Simulation summary

H6AlO4I in C2/c, Hg substituting for Al, 1 in 4
functional: hybrid DFT (HSE06)
lattice constant a: 9.674 Å
cell parameter along the b axis: 14.51 Å
c-axis lattice parameter: 5.484 Å
mean dopant-site bond length (CN = 6): 2.260 Å
per-atom volume change ΔV/V$_0$: 6.450 %

K2NiF4-type Ca$_2$SiO$_4$ in No. 139, W$_\text{Ca}$ defect, substitution level 1/10
functional: DFT (PBEsol)
total magnetic moment per cell: 2 Bohr magnetons
maximum local spin moment: 1.073 Bohr magnetons

La$_3$Ru intermetallic in No. 62, Pt$_\text{Ru}$ defect, substitution level 1/8
functional: HSE12
electronic density of states near the Fermi level (within about 0.4 eV): 0.768 states/eV per atom

ThCr2Si2-type SrCo$_2$Si$_2$
functional: BLYP
remark: doubtful: it includes the strain energy of another functional's geometry
E$_{form}$: -0.46 eV per atom

Mo1 Se1 Te3 W1 in No. 31
functional: HSEsol
calculated smallest direct gap: 1.276 eV
direction-averaged hole mass m$_h$ (harmonic mean): 1.315 m₀

L12 TaRh3 in Pm-3m, Pt substituting for Ta, 1 in 8
functional: DFT (PBEsol)
electronic density of states near the Fermi level (within about 0.4 eV): 0.789 states/eV per atom

tetragonal zircon BiVO$_4$ in No. 141, W$_\text{V}$ defect, dopant: W, 25%
functional: mTASK
total magnetic moment per cell: 1 Bohr magnetons
maximum local spin moment: 0.557 Bohr magnetons

ordered Ge$_{0.875}$Si$_{0.125}$ in No. 115, neutral V$_\text{Ge}$ defect (site 1 of 4), 32-site supercell, μ_Si at the Si-rich limit
functional: DFT-LDA
remark: doubtful: it includes the strain energy of another functional's geometry
ΔE$_f$: 3.17 eV

MgAc2O4 in I4/mmm
functional: MACE-MPA-0 (machine-learned potential)
elastic stiffness coefficient c$_{44}$: 69.31 GPa
ν (Hill average): 0.254
isotropic aggregate V$_P$: 5.058 km/s
isotropic aggregate V$_S$: 2.903 km/s
elastic Debye temperature θ$_D$: 390.2 K

Sc$_5$MnCu$_4$ intermetallic in No. 123
functional: r²SCAN+rVV10
cell volume per atom: 17.2 Å³ per atom

Ge3 Si10 Sn1 in No. 160, C$_\text{Si}$ defect (site 7 of 10), substitution level 1/30
functional: DFT (r2SCAN)
lattice constant a: 3.891 Å
c-axis lattice parameter: 67.15 Å
mean dopant-site bond length (CN = 4): 2.031 Å
per-atom volume change ΔV/V$_0$: -2.752 %

copper aluminum oxide CuAl$_2$O$_4$ in No. 227, Bi$_\text{Cu}$ defect, substitution level 1/4
functional: optB88-vdW
electronic density of states near the Fermi level (within about 0.4 eV): 0.448 states/eV per atom
degree of spin polarisation around E$_F$: -50.65 %
total magnetic moment per cell: 1.806 Bohr magnetons
maximum local spin moment: 0.492 Bohr magnetons

Pt1 Se2 Te2 Zr1 in No. 8, two-dimensional (2D) nanosheet, 1L nanosheet
functional: r²SCAN+D3(BJ)
cleavage energy: 0.37 J/m^2

Li2 Mn1 O6 Te1 in No. 5, neutral V$_\text{O}$ defect (site 2 of 3), calculated in a cell of 30 atoms
functional: hybrid DFT (HSE06)
remark: doubtful: the cell isn't fully relaxed
calculated largest spacing between adjacent energy levels near the Fermi level: 1.950 eV
calculated HOMO-LUMO gap: 1.950 eV
total magnetic moment per cell: 9 Bohr magnetons
maximum local spin moment: 2.726 Bohr magnetons

LaFeAl$_{11}$ intermetallic in No. 2, neutral V$_\text{Al}$ defect (next to 8 Al and 2 Fe), 26-atom supercell, referenced to the pure elements
functional: r²SCAN+SOC
remark: doubtful: it includes the strain energy of another functional's geometry
ΔE$_f$: 0.77 eV

magnesium platinum palladium antimonide MgPt$_4$PdSb in No. 123, neutral Sb$_\text{Pt}$ defect, calculated in a cell of 28 atoms
functional: revTPSS
electronic density of states near the Fermi level (within about 0.4 eV): 0.338 states/eV per atom